First-principles data

Compound & Symmetry & Theory & Remark & Result \\
\hline
NiAl(110) on ZrO2(101) (tetragonal zirconia structure) & - & r2SCAN+rVV10 & - & metal–substrate distance 1.66 Å \\
Im-3m V(110) on I-42d CuInSe2(110) & - & r2SCAN+rVV10 & - & shortest interfacial contact distance 2.46 Å; dipole potential step across the interface 0.802 eV \\
HgCdTe2 (100) [zincblende (110)] covered by WTe2 (001) & - & r2SCAN+rVV10 with HSE06 band edges & this method failed a lab check: a barrier's change between two metals on one substrate & electron Schottky barrier 0.0249 eV; hole Schottky barrier 0.408 eV \\
Li3N (10-10) on top of AlSb (110) & - & r2SCAN+rVV10 & - & interfacial work of separation 0.710 J m-2; shortest interfacial contact distance 1.81 Å; dipole potential step across the interface -1.45 eV \\
ScAlO3 (100)/t-HfO2 (100) junction, fit 2 & - & r2SCAN+rVV10 with HSE06 band edges & - & VBO (film − the substrate) -0.835 eV; CBO (film − the substrate) -0.603 eV \\
tetragonal BaTiO3 (110) on top of SrCN2 (01-12) & - & r2SCAN+rVV10 & - & interfacial work of separation 1.42 J m-2; shortest interfacial contact distance 2.23 Å \\
monoclinic Y2Mo3Si4 & P21/c & r2SCAN & - & modulus of rigidity 105 GPa; tensile modulus 260 GPa \\
Fm-3m Au(111) on Fd-3m LuIr2(111), fit 2 & - & r2SCAN+rVV10 & - & interfacial work of separation 3.44 J m-2; shortest interfacial contact distance 2.70 Å; contact potential difference Φ(film) − Φ(substrate) 1.20 eV \\
RuAl2 (101) on top of TlAgTe (100) & - & r2SCAN+rVV10 & - & interfacial work of separation 1.07 J m-2; shortest interfacial contact distance 2.63 Å; dipole potential step across the interface 1.29 eV \\
P63/mmc Mg(10-10) on P-3m1 ZrTe2(0001) & - & r2SCAN+rVV10 & - & interfacial work of separation 0.779 J m-2; shortest interfacial contact distance 2.77 Å; contact potential difference Φ(film) − Φ(substrate) -1.29 eV \\
SrCa2O3 & Immm & r2SCAN & - & D_calc 4.00 g cm⁻³; energy above the convex hull of competing phases 30 meV per atom; cohesive energy (E_coh) 5.52 eV per atom \\
AlAs1−xPx (x = 0.8125)/AlxGa1−xP (x = 0.625) heterostructure, coherently strained to (001)-oriented AlAs0.1875P0.8125 & - & HSE06 + SOC & - & CBO (second layer − the first layer) 0.130 eV; VBO (first layer − the second layer) -0.129 eV; theoretical E_g(first layer) 2.15 eV; theoretical E_g(second layer) 2.15 eV \\
SiO2 (001) (I-42d) covered by Nb5Se4 (110) & - & r2SCAN+rVV10 with HSE06 band edges & this method failed a lab check: a barrier's change between two metals on one substrate & electron Schottky barrier 2.48 eV; hole Schottky barrier 5.34 eV \\
rhombohedral Zn4Se3S & R3m & HSE06 with spin-orbit coupling where it matters, averaged at 300 K, over all directions & - & ⟨m_h*⟩ (HSE06) 0.59 m_0 \\
SrHCl (001) on top of SrS (100), fit 2 & - & r2SCAN+rVV10 & - & interfacial work of separation 0.254 J m-2; shortest interfacial contact distance 3.16 Å; dipole potential step across the interface 0.0729 eV \\
Zn0.625Cd0.375S0.5625Se0.4375/AlAs0.9375P0.0625 on GaAs(110) & - & HSE06 + SOC & this method failed a lab check: barrier for electrons & CBO (second layer − the first layer) 0.454 eV \\
CaF2 (111) covered by RuAl (110) & - & r2SCAN+rVV10 with HSE06 band edges & this method failed a lab check: a barrier's change between two metals on one substrate & electron Schottky barrier 3.58 eV; hole Schottky barrier 5.91 eV \\
cubic GaN (110)/InSb (110) junction & - & r2SCAN+rVV10 with HSE06 band edges & - & VBO (film − the substrate) -1.85 eV; CBO (film − the substrate) 0.940 eV \\
Ag (110) on top of Ag2BaSnS4 (100) & - & r2SCAN+rVV10 & this method failed a lab check: work of separation & interfacial work of separation 0.864 J m-2 \\
ZnSe (110) covered by PdTe (10-10) & - & r2SCAN+rVV10 with HSE06 band edges & this method failed a lab check: a barrier's change between two metals on one substrate & electron Schottky barrier 1.37 eV; hole Schottky barrier 0.971 eV \\
In0.5Ga0.5As0.25P0.75/GaAs heterostructure, coherently strained to (001)-oriented GaAs & - & HSE06 + SOC & - & CBO (second layer − the first layer) -0.0445 eV; VBO (first layer − the second layer) -0.283 eV; theoretical E_g(first layer) 1.63 eV; theoretical E_g(second layer) 1.30 eV \\
orthorhombic CaLaI5 & Cmcm & r2SCAN+rVV10 & - & theoretical E_g 2.37 eV \\
TiN (100) on top of PbSe (100) & - & r2SCAN+rVV10 & this method failed a lab check: work of separation & interfacial work of separation 0.872 J m-2 \\
AlGaAs2 (112) [zincblende (110)] on top of CdTe (110) & - & r2SCAN+rVV10 & - & interfacial work of separation 0.435 J m-2; shortest interfacial contact distance 2.54 Å; dipole potential step across the interface 0.208 eV \\